HSE06 gives tritin tetraoxide (space group P4$_2$/mbc) a calculated E$_g$ of 2.4 eV. As measured, Sn3O4 (phase not stated) has a band gap of 2.9 eV (approximate value).
HSE06 predicts that CuTe2I (space group P21/c) has a calculated E$_g$ of 1.5 eV. As measured, CuTe2I (P21/c) has an optical gap of 1.2 eV (single crystal, 298 K, spectral reflectance).
HSE06 predicts that CuPF6 (space group Fm-3m) has a calculated E$_g$ of 3.5 eV.
HSE06 predicts that CaVSi2O6 (space group C2/c) has a calculated E$_g$ of 3.4 eV.
r²SCAN predicts that Co$_3$Te$_8$ (space group R$\bar{3}$) has a calculated E$_g$ of 0.0 eV.
r²SCAN predicts that Hf6MoPd (space group I4/mmm) has a calculated E$_g$ of 0.0 eV.
r2SCAN+U+rVV10 predicts that VTl$_2$Br$_2$Cl$_4$ (space group Immm) has a calculated E$_g$ of 0.8 eV.
HSE06 predicts that ordered K$_{0.5}$Na$_{1.5}$NpS$_3$ (space group C2/m) has a calculated E$_g$ of 2.2 eV.
HSE06 predicts that WBa$_2$F$_8$ (space group C2/m) has a calculated E$_g$ of 2.0 eV.
HSE06 predicts that Eu$_2$GeRuO$_8$ (space group P1) has a calculated E$_g$ of 2.2 eV.
HSE06 predicts that K5TcO4F2 (space group Amm2) has a calculated E$_g$ of 2.6 eV.
r²SCAN predicts that niobium(III) nitride (space group P$\bar{6}$2m) has a calculated E$_g$ of 0.0 eV. Experimentally, NbN (phase not stated) has a band gap of 0 eV (a metal, no gap).